Calculated properties

## ScMgAlO4 (No. 74)
PBEsol results
remark: doubtful: it includes the strain energy of another functional's geometry
ΔEf: -3.14 eV per atom

## GaAl5As6 (Pmm2)
PBEsol results
remark: doubtful: it includes the strain energy of another functional's geometry
ΔEf: -0.41 eV per atom

## MnMoN2 (No. 194)
PBE results
remark: doubtful: it includes the strain energy of another functional's geometry
ΔEf: -0.40 eV per atom

## ordered Ta0.5Nb0.5OS (No. 8), two-dimensional (2D) nanosheet, 1 layer
SevenNet-0 (machine-learned potential) results
remark: doubtful: it includes the strain energy of another functional's geometry
ΔEf: -1.61 eV per atom

## K2NaScF6 (No. 123)
PBEsol results
remark: doubtful: it includes the strain energy of another functional's geometry
ΔEf: -3.25 eV per atom

## YLaSi2O7 (C2)
MACE-MPA-0 (machine-learned potential) results
ΔEf: -3.38 eV per atom

## Mg3F2Br4 (No. 139)
SCAN results
remark: doubtful: it includes the strain energy of another functional's geometry
ΔEf: -2.32 eV per atom

## ordered Sn0.75Si0.25O2 (No. 12)
PBEsol+D3 results
ΔEf: -1.92 eV per atom

## Fe2Co (Fmmm)
PBEsol results
ΔEf: 0.01 eV per atom

## SnBiSbTe4 (R3m)
rev-vdW-DF2 results
ΔEf: -0.22 eV per atom

## GeSe2 (Fdd2)
PBE results
ΔEf: -0.26 eV per atom
experiment: GeSe2 (phase not stated): formation enthalpy -90 kJ/mol (298 K)

## LuAlO3 (Imma)
PBE results
remark: doubtful: it includes the strain energy of another functional's geometry
ΔEf: -3.17 eV per atom

## ordered In0.5Ga0.5Se0.5Te0.5 (No. 160)
r2SCAN+D3(BJ) results
remark: doubtful: it includes the strain energy of another functional's geometry
ΔEf: -0.48 eV per atom

## CdMgZnO3 (Cm)
MACE-MPA-0 (machine-learned potential) results
ΔEf: -1.81 eV per atom

## InSe (No. 58)
PET-MAD-S 1.6 (machine-learned potential) results
ΔEf: -0.65 eV per atom
experiment: InSe (phase not stated): formation enthalpy -28 kcal/mol (298 K)

## PtNiGeSi (P4mm)
LDA results
remark: doubtful: it includes the strain energy of another functional's geometry
ΔEf: -0.40 eV per atom